DFT-r2SCAN run on rhombohedral technetium sesquioxide [#167] (remark: the magnetic order is undecided) finished: magnetic moment = 0.00 μB per atom
DFT-r2SCAN run on tetragonal Sn2Ni4Lu [#140] finished: magnetic moment = 0.00 μB per atom
DFT-r2SCAN run on rhombohedral Pd12Co3Ti3Sc2 [#166] (remark: the magnetic order is undecided) finished: magnetic moment = 0.18 μB per atom
r2SCAN+U run on monoclinic V3LaO6 [#12] finished: magnetic moment = 0.00 μB per atom
r2SCAN+U run on monoclinic CoCuB2O5 [#14] finished: magnetic moment = 0.00 μB per atom
r2SCAN+rVV10 run on Mo4Te3 [Pmm2] finished: magnetic moment = 0.00 μB per atom
DFT-r2SCAN run on ZrP2S6 [P42/m] finished: magnetic moment = 0.00 μB per atom
DFT-r2SCAN run on Ag3PdGaO4 [P-1] finished: magnetic moment = 0.00 μB per atom
r2SCAN+rVV10 run on triclinic Mo6TiSe8 [#2] finished: magnetic moment = 0.00 μB per atom
r2SCAN+D4 run on Zr2SBr2 [R-3m] finished: magnetic moment = 0.00 μB per atom
r2SCAN+U+rVV10 run on tetragonal Cu2LiAsO4 [#121] finished: magnetic moment = 0.00 μB per atom
DFT-r2SCAN run on orthorhombic Ru2Zn2O5 [#36] (remark: the magnetic order is undecided) finished: magnetic moment = 0.00 μB per atom
DFT-r2SCAN run on orthorhombic Ca3Sr2O5 [#59] finished: magnetic moment = 0.00 μB per atom
DFT-r2SCAN run on Sc6Ir2B [C2/m] finished: magnetic moment = 0.00 μB per atom
DFT-r2SCAN run on GdNbSiN4 [Cmcm] (remark: the magnetic order is undecided) finished: magnetic moment = 1.00 μB per atom
DFT-r2SCAN run on tetragonal RuScN [#123] finished: magnetic moment = 0.00 μB per atom
DFT-r2SCAN run on monoclinic Al2Cu2O5 [#10] finished: magnetic moment = 0.00 μB per atom
r2SCAN+rVV10 run on rhombohedral copper(I) telluride [#166] finished: magnetic moment = 0.00 μB per atom
r2SCAN+U run on orthorhombic RuTi2InO5 [#51] finished: magnetic moment = 0.00 μB per atom
r2SCAN+rVV10 run on C9S [C2/m] finished: magnetic moment = 0.00 μB per atom
DFT-r2SCAN run on ZnRu2O5 [C2/c] finished: magnetic moment = 0.00 μB per atom
r2SCAN+rVV10 run on monoclinic phosphorus [#12] finished: magnetic moment = 0.00 μB per atom
DFT-r2SCAN run on tetragonal Sn2RuSc [#129] finished: magnetic moment = 0.00 μB per atom
r2SCAN+rVV10 run on orthorhombic Sc3BiO6 [#57] finished: magnetic moment = 0.00 μB per atom